Q: What does HSE06 ΔSCF on r2SCAN+rVV10 geometries give for a C atom (in C3H5O2; bonded to 2 O and C) of reacted EtCOOH (split into C3H5O2 (on Si) and H (on O)) on dried amorphous SiO2 surface with strained, exposed Si and a free OH density of 1.4 nm⁻² (surface coverage 0.69 nm⁻²) (remark: not checked against measurements; one small patch, and a learned potential made the glass; the surface is metastable, as it has a lower form; other products may be lower; less sure, as electrons probably drifted into a level that the hole pulls down)?
A: The core-level C 1s binding-energy shift (relative to C bonded to 2 O and C in gaseous EtCOOH) is 0.02 eV.